At the r2SCAN+rVV10 level, perovskite-type CaZrO3 (Pnma (No. 62), unstressed, pseudo-cubic axes ordered a ≤ b ≤ c) shows a cell length a of 3.995 angstrom, a b lattice parameter of 4.003 angstrom, a length of lattice vector c of 4.003 angstrom and a formula unit volume Vfu of 63.97 Å^3.
At the r2SCAN+rVV10 level, Zr(OEt)4 adsorbed on hydroxylated α-Al2O3(0001), with 15.3 bridging OH per nm² (adsorbed as the whole molecule, 0.73 per square nanometre) shows a surface deformation energy of 0.47 eV, an adsorbate deformation energy of 0.69 eV, an interaction energy between the deformed adsorbate and the deformed surface of -3.12 eV and a nonlocal vdW term of the adsorption energy of -0.80 eV.
At the r²SCAN level, an O atom (bonded to 3 In and 1 Zn; 3.27 Å from the defect) at interstitial H (charge +1; as a hydroxyl; nearest metals Ga at 2.5 Å, In at 2.6 Å, In at 2.6 Å, Zn at 2.8 Å and In at 2.9 Å) in amorphous mixed oxide of indium, gallium and zinc in the atomic proportions 2:1:1 (remark: such values missed their lab check; a learned potential made the glass) shows a ¹⁷O quadrupole coupling C_Q (eQV_zz/h) of -3.64 MHz and an EFG asymmetry parameter η of 0.29.
At the rev-vdW-DF2 level, the reaction SiCl2CH2CHCH2* → CH2CHCH2* + SiCl2* on Ni-terminated δ-Ni2Si(100) (axes b < a < c) (remark: not checked against measurements) shows a reaction energy E_rxn, non-interacting separate adsorbates of 0.30 eV.
According to ωB97M-V//ωB97X-D3(BJ), the removal of one neutral hydrogen atom from a free, rearranged MnH2⁺ ion to leave MnH⁺ (remark: not checked against measurements; unsure, as CCSD(T) disagrees) has a D(0 K) of 1.80 eV.
At the r²SCAN level, the Li_{i}–N_{O} center in α-quartz SiO2 (charge +1, C1 symmetry, local vibrational mode: the only one, in a phonon gap) shows a kinetic energy distribution (KED) fraction for one oxygen atom in the vicinity of the defect of 0.37, a kinetic energy distribution (KED) fraction for the N atom in the defect of 0.31, a kinetic energy fraction of the mode localized on a Si neighbor at 1.72 Å from the defect N of 0.11, a kinetic energy fraction of the mode localized on a Si neighbor at 1.73 Å from the defect N of 0.04 and an inclination to the c axis of the motion of the nitrogen atom in the defect of 54 deg.
At the HSE06-D3(BJ)//r2SCAN+rVV10 level, the etch step H(g) → H (on its neighbour Si), with the surface's Si-Si parted (the first reaction of H• near the Si-Si back bond of (*Si)2(*SiCl)SiCl) on Si(100)-(2×1):Cl with one Cl on each dimer atom (1.18 nm^2 surface supercell) (remark: not checked against measurements) shows an adsorption energy of the reactant in the initial state, negative when bound of -0.02 eV and a product energy with respect to the separated reactants of -0.92 eV.
According to r²SCAN, Cu (Fm-3m) (relaxed (111)[11-2] shear, constant hydrostatic P = 4 GPa, stress and strain measured from the pressurized state) has a d(Cu–Cu) (most elongated Cu–Cu bond, shear strain γ = 14%) of 2.657 angstrom, a d(Cu–Cu) (most elongated Cu–Cu bond, shear strain γ = 15.8%) of 2.676 angstrom and a d(Cu–Cu) (most elongated Cu–Cu bond, shear strain γ = 17.5%) of 2.695 angstrom.
At the GGA-PBEsol level, a S_Al substitutional defect at the Σ3 (112)[1-10] symmetric tilt GB in Al3Sc (L1_2) (1 solute atom per 1.64 nm²) (remark: not checked against measurements; the cut leaves faces that lie above the crystal's plain ones) shows a Rice-Wang embrittlement energy per solute atom, signed negative for embrittlers and positive for cohesion enhancers, solute not redistributed after cleavage of -1.16 eV.
At the r2SCAN+rVV10 level, AlN (wurtzite), Ge content 12.5% of cation sites, compensating cation vacancies 4.17% of cation sites (zero pressure, one Al40Ge6N48 SQS) shows a Bader charge of Al (average) of 2.50 e, a Bader charge of Ge (average) of 2.08 e and a Bader charge of N (average) of -2.35 e.
According to r2SCAN+rVV10//rev-vdW-DF2, the dissociation step *CH2CH → *CH2 + *CH on the (0001) facet of Ru (remark: the same calculation in rev-vdW-DF2 missed its lab check) has an activation energy (Ea) relative to the adsorbed reactant state of 1.04 eV.
According to ωB97M-V/SMD//B3LYP-D4, the aqueous cleavage of the Si-O bond of Si(OH)-O at a corner of the prism Si6O9, on the edge between its two triangles, whose other corners bear H (a cluster model of SiO2) by HF (microsolvated by 3 extra waters, 1 mol/L etchant, associative route) (remark: this method missed its lab check) has a free energy of activation ΔG_act (25 °C, max. rise from reactants or any prior minimum) of 60.2 kJ mol⁻¹, a log10 k (Eyring, per bond, k in s⁻¹, 25 °C, 1 M etchant) of 2.2 and a log_10 of the per-bond second-order Eyring rate constant (M⁻¹ s⁻¹) at 25 °C in the dilute limit of 2.2.